Compound, Symmetry, Method, Mean K Bader volume [Å³], Mean Li Bader volume [Å³], Mean Zr Bader volume [Å³], Mean Se Bader volume [Å³]
K2Li2ZrSe4, C2/m, DFT-r2SCAN, 21.9, 3.5, 13.9, 38.9